Q: What does PBE give for SnGe (space group P6_3mc)?
A: The relative energy vs. the F222 polymorph is -124.7 meV atom⁻¹.